Simulation summary

r2SCAN+U+rVV10 run on Cs2ZnMnCl6 (Fm-3m) finished: volume = 25 Å3/atom
r2SCAN+rVV10 run on Fr2LuAgBr6 (Fm-3m) finished: volume = 34 Å3/atom